Calculated properties

Within r2SCAN meta-GGA, orthorhombic RbHg₂InTe₄ in #23 is found to have a K0 of 14 GPa.

rhombohedral LaPdCuCd in #160 was studied in PET-OMat-S (machine-learned potential), where its K0 equals 66 GPa.

tetragonal CaCuFeP₂ in #119 was studied in MACE-MPA-0 (machine-learned potential) (remark: not the ground state), where its K0 equals 76 GPa.

CsMg2Cd2As3 in Pmmm was studied in PET-MAD-S 1.6+D3(BJ) (machine-learned potential), where its K0 equals 32 GPa.

Within DFT (PBEsol), monoclinic NaBiZr₂O₆ in #12 is found to have a K0 of 46 GPa.

InCoS2 in R-3m was studied in MACE-MPA-0 (machine-learned potential), where its K0 equals 45 GPa.

cubic RuPtP in #216 was studied in PET-OMAD-S (machine-learned potential), where its K0 equals 245 GPa.

Within DFT (PBEsol), cubic TiCo₄Cu in #216 is found to have a K0 of 190 GPa.

Within r2SCAN meta-GGA, IrSi2 in Fm-3m is found to have a K0 of 199 GPa.

hexagonal HfZrSbP in #187 was studied in DFT (PBEsol), where its K0 equals 128 GPa.

Within DFT (PBEsol), Sc5C3N in P63mc is found to have a K0 of 125 GPa.

Within PET-MAD-S 1.6 (machine-learned potential), monoclinic TlRbK₂Cl₄ in #10 is found to have a K0 of 19 GPa.

Within PET-OMat-S (machine-learned potential), orthorhombic Fe₂PtPd₃Rh₂ in #47 is found to have a K0 of 147 GPa.

Within DFT (PBEsol), tetragonal BaZnPb₂ in #139 is found to have a K0 of 39 GPa.

Within PET-MAD-S 1.6 (machine-learned potential), Cd5HgSSe5 in P3m1 is found to have a K0 of 49 GPa.

tetragonal SrPtSn₂Ge in #107 was studied in r2SCAN meta-GGA, where its K0 equals 75 GPa.

Within DFT (PBEsol), tetragonal Cs₂Ca₂PAs in #99 (keeping the Cs₂Sr₂PAs lattice) is found to have a K0 of 13 GPa.

Within r2SCAN meta-GGA, hexagonal BaNbB₄ in #191 is found to have a K0 of 167 GPa.

cubic KSnTa₂O₆ in #225 was studied in r2SCAN meta-GGA, where its K0 equals 209 GPa.

Within r2SCAN meta-GGA, cubic Cs₂CeCl₆ in #225 is found to have a K0 of 11 GPa.

Pb2CdSnTe4 in R3m was studied in PET-OMat-S (machine-learned potential), where its K0 equals 30 GPa.

trigonal BAl₃SbAs₃ in #156 was studied in r2SCAN meta-GGA, where its K0 equals 74 GPa.

Within DFT (PBEsol), tetragonal CuGa₃As₂Se₂ in #115 is found to have a K0 of 69 GPa.

rhombohedral COTe in #160 was studied in vdW-DF2, where its K0 equals 7 GPa.